First-principles data

K2ZnBr4 (P21/m), Cu substituting for Zn, 25% Cu; PBE0-1/3; calculated gap between filled and empty levels: 3.623 eV; net spin moment of the cell: 1 μB; largest spin moment on one atom: 0.685 μB
D019 PtCo3; HSEsol; magnetic moment: 1.57 μB per atom